First-principles data

Calculations on half-Heusler MnCoSb (F-43m) with r2SCAN yield an Im ε_inter at ħω = 3 eV of 15 and an Im ε_inter at ħω = 5 eV of 10.
With r2SCAN, we obtain for SrMgGaAl2 (#44) an Im ε_inter at ħω = 3 eV of 21 and an Im ε_inter at ħω = 5 eV of 4.2.
With r2SCAN, we obtain for BaSrPd4Si2 (#187) an Im ε_inter at ħω = 3 eV of 5.7 and an Im ε_inter at ħω = 5 eV of 5.9.
Calculations on RhIr3 (#65) with r2SCAN yield an Im ε_inter at ħω = 3 eV of 17 and an Im ε_inter at ħω = 5 eV of 4.8.
Calculations on Mn2GeC (#194) with r2SCAN yield an Im ε_inter at ħω = 3 eV of 20 and an Im ε_inter at ħω = 5 eV of 12.
Calculations on Ti5Sn3O (#193) with r2SCAN yield an Im ε_inter at ħω = 3 eV of 12 and an Im ε_inter at ħω = 5 eV of 9.6.
With r2SCAN, we obtain for Ni2AuAl (Pmmn) an Im ε_inter at ħω = 3 eV of 12 and an Im ε_inter at ħω = 5 eV of 5.8.
Calculations on Y2Pt3GaSi4 (#115) with r2SCAN yield an Im ε_inter at ħω = 0.5 eV of 48, an Im ε_inter at ħω = 0.75 eV of 31, an Im ε_inter at ħω = 1 eV of 20, an Im ε_inter at ħω = 1.25 eV of 15, an Im ε_inter at ħω = 1.5 eV of 14 and an Im ε_inter at ħω = 2 eV of 16.
Calculations on La3AcRu (#12) with r2SCAN yield an Im ε_inter at ħω = 0.5 eV of 79, an Im ε_inter at ħω = 0.75 eV of 53, an Im ε_inter at ħω = 1 eV of 41, an Im ε_inter at ħω = 1.25 eV of 32, an Im ε_inter at ħω = 1.5 eV of 25 and an Im ε_inter at ħω = 2 eV of 21.
With r2SCAN, we obtain for Y2GeSi2 (#71) an Im ε_inter at ħω = 0.5 eV of 50, an Im ε_inter at ħω = 0.75 eV of 39, an Im ε_inter at ħω = 1 eV of 36, an Im ε_inter at ħω = 1.25 eV of 32, an Im ε_inter at ħω = 1.5 eV of 29 and an Im ε_inter at ħω = 2 eV of 22.
Calculations on BaNi3P3 (#223) with r2SCAN yield an Im ε_inter at ħω = 0.5 eV of 61, an Im ε_inter at ħω = 0.75 eV of 48, an Im ε_inter at ħω = 1 eV of 39, an Im ε_inter at ħω = 1.25 eV of 32, an Im ε_inter at ħω = 1.5 eV of 32 and an Im ε_inter at ħω = 2 eV of 9.7.
Calculations on Y2GaP (#63) with r2SCAN yield an Im ε_inter at ħω = 3 eV of 10 and an Im ε_inter at ħω = 5 eV of 8.0.
With r2SCAN, we obtain for VCr3Mn4 (#47) an Im ε_inter at ħω = 3 eV of 15 and an Im ε_inter at ħω = 5 eV of 11.
Calculations on Ca2Mg2Zn (#166) with r2SCAN yield an Im ε_inter at ħω = 3 eV of 5.3 and an Im ε_inter at ħω = 5 eV of 2.3.
Calculations on Sr2Au2BiSb (#187) with r2SCAN+rVV10 yield an Im ε_inter at ħω = 3 eV of 13 and an Im ε_inter at ħω = 5 eV of 5.9.
With r2SCAN, we obtain for TiCd (#129) an Im ε_inter at ħω = 3 eV of 20 and an Im ε_inter at ħω = 5 eV of 5.1.
With r2SCAN+rVV10, we obtain for Ca2LaInTe4 (#10) an Im ε_inter at ħω = 0.5 eV of 0.05, an Im ε_inter at ħω = 0.75 eV of 0.24, an Im ε_inter at ħω = 1 eV of 0.28, an Im ε_inter at ħω = 1.25 eV of 0.17, an Im ε_inter at ħω = 1.5 eV of 0.56 and an Im ε_inter at ħω = 2 eV of 2.9.
Calculations on cubic perovskite LaMnO3 with r2SCAN+U yield an Im ε_inter at ħω = 3 eV of 0.30 and an Im ε_inter at ħω = 5 eV of 3.8.
With r2SCAN, we obtain for Ba2In3Sn (#8) an Im ε_inter at ħω = 3 eV of 17 and an Im ε_inter at ħω = 5 eV of 4.4.
With r2SCAN, we obtain for ScTiFeCo (#216) an Im ε_inter at ħω = 3 eV of 24 and an Im ε_inter at ħω = 5 eV of 14.
Calculations on Ti4GeAsN2 (#187) with r2SCAN yield an Im ε_inter at ħω = 0.5 eV of 66, an Im ε_inter at ħω = 0.75 eV of 46, an Im ε_inter at ħω = 1 eV of 39, an Im ε_inter at ħω = 1.25 eV of 30, an Im ε_inter at ħω = 1.5 eV of 24 and an Im ε_inter at ħω = 2 eV of 24.
With r2SCAN, we obtain for LaY5S6 (#12) an Im ε_inter at ħω = 3 eV of 1.3 and an Im ε_inter at ħω = 5 eV of 3.2.
With r2SCAN, we obtain for ThOs2 (Fd-3m) an Im ε_inter at ħω = 3 eV of 20 and an Im ε_inter at ħω = 5 eV of 13.
With r2SCAN, we obtain for Ti3Ru4Al (#139) an Im ε_inter at ħω = 0.5 eV of 39, an Im ε_inter at ħω = 0.75 eV of 21, an Im ε_inter at ħω = 1 eV of 9.2, an Im ε_inter at ħω = 1.25 eV of 6.0, an Im ε_inter at ħω = 1.5 eV of 12 and an Im ε_inter at ħω = 2 eV of 31.